First-principles data

| compound | symmetry | case | method | remark | result |
|---|---|---|---|---|---|
| gas-phase DEA reaction CHFClBr + e⁻ → CFClBr⁻ + H | - | - | CCSD(T)//ωB97X-D3(BJ) | not checked against measurements | minimum energy thermochemically required for the reaction at 0 K 1.89 eV |
| Sc,F-codoped t-ZrO2 (P42/nmc) with 12.5% Sc on the cation sublattice and 6.25% F on the anion sublattice | - | stress-free, one quasi-random Zr28Sc4O60F4 cell | HSE06 on r²SCAN+rVV10 geometries | not checked against measurements | theoretical Eg (counting any defect levels) 5.81 eV |
| Rh2Si | Pnma | (102) surface, outer planes as cut: Rh/Rh/Rh/Rh at depths of 0.0/0.2/0.3/0.5 Å, axes: 5.5 × 3.9 × 7.4 Å | RPBE//rev-vdW-DF2 | not checked against measurements | work function Φ 4.53 eV |
| the reaction NiCl2* → NiCl* + Cl* on Al/Ni-terminated NiAl(110) | - | - | harmonic transition-state theory on optB88-vdW//rev-vdW-DF2 | the same calculation in rev-vdW-DF2 missed its lab check on barriers | log10 kf(200 °C) in s⁻¹ 9.8; log10 kf(300 °C) in s⁻¹ 10.2; log10 kf(400 °C) in s⁻¹ 10.5; log10 of the reverse rate coefficient in s⁻¹ per surface site at 300 °C, for unit coverages of the reacting species 11.5; log10 of the reactive uptake coefficient per gas-surface collision at T = 300 °C 0.0 |
| Sn-alloyed polar Pca2₁ HfO2 with Sn on 18.8% of cation sites | - | stress-free, one quasi-random Hf26Sn6O64 cell, single domain, axis 1 the long one and 3 along the polarization as counted from fluorite | r²SCAN+rVV10 | - | clamped-ion e33 0.56 C m⁻²; e33 (internal-strain contribution) -2.97 C m⁻²; clamped-ion C33 449 GPa |
| gaseous FeBr | - | name: iron monobromide | ωB97X-D3(BJ) | a ground state's spin is unsure | distance between Fe and Br 2.329 Å |
| H interstitial in amorphous In-Zn-O (In:Zn = 1:3) | - | 153-atom sample no. 2 | HISS | a learned potential made the glass; the activation energy is too high, to judge by measurements | long-range migration barrier from the lowest-energy site, charge state +1 1.53 eV |
| gaseous WO | - | name: tungsten monoxide | CCSD(T)//ωB97X-D3(BJ) | not checked against measurements; includes a large, rough spin-orbit shift; a ground state's spin is unsure | EA_vert 0.81 eV; AEA 0.93 eV |
| reaction Al(C2H5)* → Al* + C2H5* on Al-terminated Al3Ti(110) | - | - | harmonic transition-state theory on rev-vdW-DF2 | this method missed its lab check on barriers | log10 kf(200 °C) in s⁻¹ 1.4; log10 kf(300 °C) in s⁻¹ 3.3; log10 kf(400 °C) in s⁻¹ 4.7; log10 of the reverse rate coefficient in s⁻¹ per surface site at 300 °C, for unit coverages of the reacting species 7.6 |
| bare Mo(110) surface | - | (dimethylamino)trimethylsilane adsorbed, 1.12 nm² cell | transition-state theory on optB88-vdW//r²SCAN+rVV10 | not checked against measurements | kB T² d ln k_des/dT for molecular desorption at 250 °C 1.11 eV; common logarithm of k_des in s⁻¹ for the molecularly adsorbed species leaving intact at 150 °C 5.3; common logarithm of k_des in s⁻¹ for the molecularly adsorbed species leaving intact at 250 °C 7.9; common logarithm of k_des in s⁻¹ for the molecularly adsorbed species leaving intact at 350 °C 9.6; common logarithm of k_des in s⁻¹ for the molecularly adsorbed species leaving intact at 450 °C 10.8 |
| Ga2O3 (amorphous) | - | O atom (of a hydroxyl; neighbours Ga at 1.89 Å (which has 5 O), Ga at 1.96 Å (5 O); H at 0.980 Å; 0.98 Å from the defect) at interstitial H (charge -1; as a hydroxyl; nearest metals Ga at 2.4 Å, Ga at 2.4 Å, Ga at 2.5 Å, Ga at 2.8 Å and Ga at 3.2 Å) | r²SCAN | not checked against measurements; a learned potential made the glass; metals trap two of the electrons, and in HSE06 such forms are almost never as stable as charge +1; includes a lasting rearrangement of the glass; without the cell's charged background, about 0.2 eV higher per unit of positive charge; with the core hole its sign may differ | initial-state chemical shift of the O 1s binding energy from its mean in the defect-free film 0.29 eV; initial-state contribution to the O 1s binding energy shift, referenced to the same atom with no defect present 0.82 eV |
| an extra Ru atom in borosilicate glass with four B to 15 Si | - | charge +1, mean over cells | HSE06 on r²SCAN geometries | not checked against measurements; the glass is a bond-switching model | barrier to diffuse 10 Å from its lowest-energy site 0.34 eV |
| gaseous FeO(OH)2 | - | name: dihydroxooxoiron | ωB97M-V//ωB97X-D3(BJ) | a ground state's spin is unsure; spin-contaminated | energy of the relaxed cation relative to the cation at the neutral geometry -0.22 eV |
| Ru(Me-amd)2(CO)2 adsorbed on Ru(10-15) | - | Me-amd: N,N'-dimethylacetamidinate | detailed balance with unit sticking on optB88-vdW//rev-vdW-DF2 | the same calculation in rev-vdW-DF2 missed its lab check on binding energies; some starts fell apart, so it may be short-lived | log₁₀ of the desorption rate coefficient in s⁻¹ at 200 °C -33.8; log₁₀ of the desorption rate coefficient in s⁻¹ at 300 °C -23.5; log₁₀ of the desorption rate coefficient in s⁻¹ at 400 °C -16.3 |
| amorphous InGaZnO4 (cooled at 270 K/ps) | - | O atom (bonded to 2 In and 1 Ga; 2.64 Å from the defect) at interstitial H (charge +1; as a hydroxyl; nearest metals Zn at 2.6 Å, Zn at 2.6 Å, Zn at 2.7 Å, In at 2.9 Å and Ga at 3.1 Å) | r²SCAN | not checked against measurements; a learned potential made the glass; without the cell's charged background, about 0.2 eV higher per unit of positive charge; with the core hole its sign may differ | initial-state chemical shift of the O 1s binding energy from its mean in the defect-free film 0.20 eV; initial-state contribution to the O 1s binding energy shift, referenced to the same atom with no defect present -0.02 eV |
| gas-phase dissociative electron attachment e⁻ + InF3(NCMe) → InF3⁻ + MeCN | - | NCMe: acetonitrile | ωB97M-V//ωB97X-D3(BJ) | not checked against measurements | minimum energy thermochemically required for the reaction at 0 K -1.35 eV |
| solid Ti(C5H4SiMe3)(C7H7) (C5H4SiMe3 has SMILES C[Si](C)(C)c1cc[cH-]c1, C7H7 has SMILES C1=CC=C[CH-]C=C1) | - | molecular crystal, space group P21/c, 4 formula units per primitive cell, hypothetical packing copied from the Zr analogue | r²SCAN+rVV10//rev-vdW-DF2 | the same calculation in rev-vdW-DF2 missed its lab check on differences between like compounds; melting and decomposition are ignored | log10(p_vap/Pa) at 25 °C -2.6; log10(p_vap/Pa) at 75 °C 0.1; log10(p_vap/Pa) at 125 °C 2.1; log10(p_vap/Pa) at 175 °C 3.7; temperature at which the vapour pressure of the solid reaches 1 Torr 398 K |
| w-GaN:In with In at 33.3% of cation sites | - | (0001) film at -1% biaxial strain, one quasi-random Ga32In16N48 cell, lowest unconstrained path found for polarization reversal in 48 formula units | r²SCAN | not checked against measurements | polarization switching barrier 107.8 meV per formula unit |
| H3PO4-aided breaking of the Si-Si bond by H2O under aqueous conditions in silicon modeled as the cluster SiH(SiH3)2-SiH3 | - | 3 further explicit waters, etchant at 1 mol/L, associative path | PBE0-D3(BJ)/SMD//B3LYP-D4 | this method missed its lab check | ΔG(separated reactants → reactant complex) at 25 °C 26.5 kJ/mol; G_rel of the intermediate (adduct, 25 °C, separated reactants as reference) 139.9 kJ/mol; TS2 free energy referenced to the infinitely separated reactants (Si–Si bond rupture and H transfer, 25 °C) 161.4 kJ/mol; ΔG of the product complex vs. separated reactants (25 °C) -7.2 kJ/mol |
| amorphous In-Ga-Zn oxide (In:Ga:Zn = 3:1:1) | - | In atom (bonded to 5 O; 3.03 Å from the defect) at interstitial H (charge +1; as a hydroxyl; nearest metals In at 2.6 Å, In at 2.7 Å, In at 2.8 Å, Ga at 2.8 Å and In at 3.0 Å) | HSE06 on r²SCAN geometries | such values missed their lab check, which had only other elements; a learned potential made the glass | ¹¹⁵In quadrupolar coupling constant C_Q -197 MHz |
| hydroxylated α-cristobalite SiO2(101) (single silanols, 4.9 OH/nm²) | - | Hf atom (in C12H16HfN; bonded to N and 10 C, and to O of the surface) of the adsorbed product of the step O-Hf(MeCp)2(OMe)* + NH3 → O-Hf(MeCp)2(NH2)* + MeOH (earlier: Hf(MeCp)2Me(OMe) binds at O-H and loses Me as CH4), coverage 0.61 per nm² | r²SCAN on r²SCAN+rVV10 geometries | the product may have lower forms | atoms-in-molecules (AIM) charge on Hf in the ground state 2.29 e; Bader atomic charge q(Hf) in the core-hole final state, hole charge counted 2.23 e; ΔN_Bader of the adsorbate (core-hole state minus ground state, overestimates charge transfer) 0.18 |
| 4H-SiC | P6_3mc | complex formed by a F dopant on a C site and a vacancy on the Si sublattice, in its lowest form at each charge | HSE | not checked against measurements | lowest principal value of the force dipole tensor at defect charge q = -1, Fermi level at the top of the valence band (positive when it dilates the crystal) 4.0 eV; intermediate principal component of the defect elastic dipole in charge state -1, Fermi energy at the valence-band maximum, positive for a defect that expands the host 4.6 eV; maximum principal elastic dipole, charge -1, EF − E_VBM = 0 (positive for expansion) 10.4 eV |
| gas-phase reaction ZrI4 + HF → ZrFI3 + HI | - | - | ωB97M(2)//PBE0-D3(BJ) | not checked against measurements; the barrier from the reactants' complex may be much higher | ΔH‡ (298 K), one step, relative to separated reactants 15.0 kJ/mol |
| Al3Sc | Pm-3m | Mn diffusion via vacancies, on Al's site, paired with a vacancy of Al, rich limits set by the pure elements or spontaneous vacancies, ignoring other compounds | optB86b-vdW on r²SCAN geometries | the same calculation in r2SCAN missed its lab check; diffusion in real samples may be far faster | Q with thermal equilibrium vacancies (Al-rich limit) 2.78 eV; Q with thermal equilibrium vacancies (Sc-rich limit) 2.14 eV |